First-principles data

At the PBEsol on HSE06 geometries level, a regular Si-Si bond with added F (charge -1; 0.4 Å into the Si from the interface; nearest its centre are Si at 0.7 Å, O at 1.1 Å and O at 1.9 Å) in a stack of model structure 3 for the SiO$_2$-on-Si(001) system (remark: atoms' shifts narrowly missed their lab check; one small model of the interface; the passivant doesn't stay bonded at the defect; the named bond stays whole, and another breaks) shows an initial-state O 1s BE with the defect minus that without it, for one atom 3.5 Å from the defect center of -0.31 eV, an initial-state O 1s BE with the defect minus that without it, for one atom 3.6 Å from the defect center of -0.52 eV, an initial-state O 1s BE with the defect minus that without it, for one atom 3.9 Å from the defect center of -0.24 eV, an initial-state Si 2p BE with the defect minus that without it, for one atom 3.9 Å from the defect center of -0.49 eV, an initial-state Si 2p BE with the defect minus that without it, for one atom 4.2 Å from the defect center of -0.01 eV and a defect-induced chemical shift of the silicon 2p binding energy (initial state, one atom, lower-valued of 2 environments at 4.4 Å from the defect centre) of -0.26 eV.